First-principles data

CH$_2$CCCHCHC(a) → CHCCCHCHC(a) + H(a) on the Ir(211) facet / rev-vdW-DF2 (remark: not checked against measurements) / reaction energy with each species adsorbed separately: -0.33 eV
COOH/Al$_3$Ta(110) (Al-terminated) / rev-vdW-DF2 (remark: this method missed its lab check) / formation energy w.r.t. H$_2$O(g) + CH$_4$(g) + H$_2$(g): 1.18 eV
quartz (silica) (P3$_2$21), Al–Ge complex (Al$_{\mathrm{Si}}$–Ge$_{\mathrm{Si}}$), charge 0, spin 1/2, about C1 symmetry, nucleus: Al with 4 O at 1.69 to 1.84 Å, part of the defect, 1.84 Å from the atom with the most spin / PBEsol on HSE06 geometries (remark: HSE06, which gave the structure, may spread the hole too far) / ²⁷Al C$_Q$: 13.3 MHz / N↑ − N↓ in the atom's Voronoi cell: -0.009 electrons
an isolated pair of neutral K and W atoms, lowest electronic state found, relative to the separate atoms / scalar-relativistic CCSD(T) (remark: not checked against measurements; lacks spin-orbit coupling, which matters here; less sure, as one determinant describes the pair poorly) / interaction potential at an internuclear distance of 2.2 Å: 0.986 eV / interaction potential at an internuclear distance of 2.4 Å: -0.025 eV / interaction potential at an internuclear distance of 2.6 Å: -0.647 eV / interaction potential at an internuclear distance of 2.8 Å: -0.998 eV
InGaZnO$_4$ (IGZO) (P2/m), oxygen divacancy (V$_{\mathrm{O}}$–V$_{\mathrm{O}}$), cation-ordered structure, O site coordinated by 2 Ga + 2 Zn (mean distance 1.99 Å) and O site coordinated by 2 Ga + 2 Zn (mean distance 1.99 Å), total magnetic moment 1 μB for q = +1 and 0 μB for q = 0, metastable configuration at q = +1 / HISS (remark: one charge is never the lowest (negative U); such values missed their lab check) / lattice relaxation energy in charge state +1, starting from the relaxed structure of charge state 0: 1.22 eV / Huang–Rhys factor for lattice relaxation after the charge-state change 0 → +1, evaluated in charge state +1: 76 / accepting-mode phonon energy ħΩ for charge state +1, along the +1/0 configuration coordinate: 13 meV / lattice relaxation energy in charge state 0, starting from the relaxed structure of charge state +1: 1.17 eV / Huang–Rhys factor for lattice relaxation after the charge-state change +1 → 0, evaluated in charge state 0: 67 / accepting-mode phonon energy ħΩ for charge state 0, along the +1/0 configuration coordinate: 14 meV
SiMe3Cl adsorbed on Ge(100)-(2×1), with one Cl on each dimer atom, molecular adsorption, coverage 0.78 nm⁻² / ωB97M-V//r2SCAN+rVV10 (remark: not checked against measurements) / adsorption energy E$_{ads}$ (negative = exothermic): -0.33 eV
pair of neutral H and N atoms in vacuum, lowest electronic state obtained, classical binary collision, repulsive part of the potential only, hydrogen on nitrogen at rest, incident energy in the lab frame / scalar-relativistic r2SCAN (remark: not checked against measurements) / nuclear stopping cross-section S$_n$(E) at E = 107 eV: 5.09 eV Å² / nuclear stopping cross-section S$_n$(E) at E = 322 eV: 5.73 eV Å² / nuclear stopping cross-section S$_n$(E) at E = 1072 eV: 4.47 eV Å²
baddeleyite-type hafnia, Mg–Si complex (Mg$_{\mathrm{Hf}}$–Si$_{\mathrm{Hf}}$), net charge -2 e / DFT-r2SCAN / net Bader charge of one hafnium atom located 3.9 Å from the centre of the defect: 2.63 e / net Bader charge of one oxygen atom located 4.3 Å from the centre of the defect: -1.30 e